We ran PET-OMAD-S (machine-learned potential) on In2SeI4 (I4/mmm) and found that its lowest optical phonon at the zone centre (negative if imaginary) is 29.43 cm⁻¹.